{"formula": "(010) Ba4Bi2S surface", "sg": "C2/m", "case": "9.6 Å thick", "xc": "DFT (PBEsol)", "surface energy [J/m²]": 0.59}
{"formula": "(010) ordered In0.5Al0.5As0.25Sb0.75 surface", "sg": "P1", "case": "8.8 Å thick", "xc": "hybrid DFT (HSE06)", "surface energy [J/m²]": 0.49}
{"formula": "(110) InBN2 surface", "sg": "I-42d", "case": "4.8 Å thick", "xc": "SevenNet-0+D3(BJ) (machine-learned potential)", "surface energy [J/m²]": 1.02}
{"formula": "(110) HgTl surface", "sg": "Pm-3m", "case": "8.0 Å thick", "xc": "DFT (PBEsol)", "surface energy [J/m²]": 0.32}
{"formula": "Hg2STe", "sg": "I-42d", "case": "(110) surface, 4.4 Å film", "xc": "r2SCAN+SOC", "remark": "doubtful: it includes the strain energy of another functional's geometry", "surface energy [J/m²]": 0.13}
{"formula": "(101) MgGa2Te4 surface", "sg": "I-42m", "case": "21.4 Å thick", "xc": "hybrid DFT (HSE06)", "surface energy [J/m²]": 0.29}
{"formula": "(001) V2TiMoO8 surface", "sg": "Immm", "case": "9.8 Å thick", "xc": "DFT (r2SCAN)", "surface energy [J/m²]": 0.60}
{"formula": "(100) TbRu2P2 surface", "sg": "I4/mmm", "case": "4.0 Å thick", "xc": "PET-OMat-S (machine-learned potential)", "surface energy [J/m²]": 1.78}
{"formula": "(110) Ba5AgZn4 surface", "sg": "P4/mmm", "case": "5.7 Å thick", "xc": "DFT (r2SCAN)", "surface energy [J/m²]": 0.45}
{"formula": "MnCoGe", "sg": "P63/mmc", "case": "(11-20) surface, 8.0 Å film", "xc": "DFT (PBEsol)", "surface energy [J/m²]": 1.96}
{"formula": "NbIr5Ga4", "sg": "P4/mmm", "case": "(110) surface, 8.3 Å film", "xc": "SevenNet-l3i5 (machine-learned potential)", "surface energy [J/m²]": 1.58}
{"formula": "(110) KTaN2 surface", "sg": "I-42d", "case": "8.2 Å thick", "xc": "hybrid DFT (HSE06)", "surface energy [J/m²]": 1.77}
{"formula": "Rh3Al4", "sg": "R-3m", "case": "(10-11) surface, 10.7 Å film", "xc": "DFT-LDA", "remark": "doubtful: it includes the strain energy of another functional's geometry", "surface energy [J/m²]": 2.10}
{"formula": "(101) CsRh2As2 surface", "sg": "I4/mmm", "case": "3.8 Å thick", "xc": "DFT-LDA", "remark": "doubtful: it includes the strain energy of another functional's geometry", "surface energy [J/m²]": 1.07}
{"formula": "(100) K4AgCl5 surface", "sg": "I4", "case": "19.1 Å thick", "xc": "DFT (PBEsol)", "remark": "doubtful: this method may have relaxed the cell to another structure than the given one", "surface energy [J/m²]": 0.16}
{"formula": "CdZnO2", "sg": "Pna21", "case": "(100) surface, 11.8 Å film", "xc": "DFT (r2SCAN)", "surface energy [J/m²]": 0.96}
{"formula": "(001) GaVO4 surface", "sg": "C2/m", "case": "6.2 Å thick", "xc": "optB88-vdW", "remark": "doubtful: it includes the strain energy of another functional's geometry", "surface energy [J/m²]": 0.45}
{"formula": "(100) AgSbSe3 surface", "sg": "C2/m", "case": "13.6 Å thick", "xc": "hybrid DFT (HSE06)", "remark": "doubtful: it includes the strain energy of another functional's geometry", "surface energy [J/m²]": 0.28}
{"formula": "TaIr5", "sg": "Cmmm", "case": "(100) surface, 7.7 Å film", "xc": "MS0", "remark": "doubtful: it includes the strain energy of another functional's geometry", "surface energy [J/m²]": 3.60}
{"formula": "(100) InGa2N2As surface", "sg": "Imm2", "case": "5.2 Å thick", "xc": "PET-OMat-S (machine-learned potential)", "surface energy [J/m²]": 0.78}
{"formula": "(10-10) LaScNi2Ga2 surface", "sg": "P-3m1", "case": "3.7 Å thick", "xc": "DFT (r2SCAN)", "surface energy [J/m²]": 1.66}
{"formula": "(100) ScZnSn surface", "sg": "Pnma", "case": "13.3 Å thick", "xc": "PET-MAD-S 1.6 (machine-learned potential)", "surface energy [J/m²]": 1.39}
{"formula": "(10-10) Ag5Cu4 surface", "sg": "P-3m1", "case": "9.6 Å thick", "xc": "DFT (PBEsol)", "surface energy [J/m²]": 1.15}
{"formula": "AgH3NBr", "sg": "P21/m", "case": "(010) surface, 14.8 Å film", "xc": "DFT (PBEsol)", "surface energy [J/m²]": 0.11}
{"formula": "(10-11) ordered W0.5Mo0.5Ru3 surface", "sg": "P-3m1", "case": "8.3 Å thick", "xc": "DFT (PBEsol)", "surface energy [J/m²]": 3.24}
{"formula": "(11-20) BaIrRhCu surface", "sg": "R3m", "case": "8.7 Å thick", "xc": "BEEF-vdW", "remark": "doubtful: it includes the strain energy of another functional's geometry", "surface energy [J/m²]": 1.22}
{"formula": "(010) CsRb2LaF6 surface", "sg": "C2/m", "case": "14.0 Å thick", "xc": "DFT (r2SCAN)", "surface energy [J/m²]": 0.18}
{"formula": "(110) Heusler ScPt2In surface", "case": "4.6 Å thick", "xc": "PET-MAD-S 1.6 (machine-learned potential)", "surface energy [J/m²]": 1.05}
{"formula": "(100) Ta5Pt surface", "sg": "Cmmm", "case": "10.0 Å thick", "xc": "rMS-RPBEl", "remark": "doubtful: it includes the strain energy of another functional's geometry", "surface energy [J/m²]": 2.92}
{"formula": "(110) PdCuZnAl surface", "sg": "F-43m", "case": "10.6 Å thick", "xc": "BEEF-vdW", "remark": "doubtful: it includes the strain energy of another functional's geometry", "surface energy [J/m²]": 1.17}
{"formula": "(110) Ta3Ag2 surface", "sg": "I4/mmm", "case": "9.5 Å thick", "xc": "HISS", "remark": "doubtful: it includes the strain energy of another functional's geometry", "surface energy [J/m²]": 2.08}
{"formula": "Ni2AuZn", "sg": "Pmmn", "case": "(100) surface, 8.5 Å film", "xc": "DFT (r2SCAN)", "remark": "doubtful: the cells may differ in a second way, such as a distortion that only some of them made, so their differences needn't come from the stated change", "surface energy [J/m²]": 1.47}